Computed values

According to HSE06 on r2SCAN geometries, an O atom (bonded to 3 Ga; 3.08 Å from the defect) at an O vacancy (charge 0; the missing O was bonded to 3 Ga; nearest metals Ga at 1.3 Å, Ga at 1.7 Å, Ga at 3.0 Å, Ga at 3.2 Å and Ga at 3.3 Å) in glassy Ga2O3 (remark: such values missed their lab check; a learned potential made the glass; includes a lasting rearrangement of the glass) has a quadrupole coupling C_Q of ¹⁷O of 6.70 MHz. At the HSE06 on r2SCAN geometries level, an O atom (bonded to 1 In, 2 Ga and 1 Zn; 3.83 Å from the defect) at interstitial H (charge +1; as a hydroxyl; nearest metals In at 2.6 Å, In at 2.6 Å, Zn at 2.8 Å, Ga at 3.0 Å and Ga at 3.0 Å) in low-density amorphous InGaZnO4 (5.53 g/cm³) (remark: such values missed their lab check; a learned potential made the glass) shows a quadrupole coupling C_Q of ¹⁷O of -1.29 MHz.